OsRe2Ru (space group P-6m2) was studied in r²SCAN, where its rigidity modulus equals 229 GPa and its elastic modulus equals 574 GPa.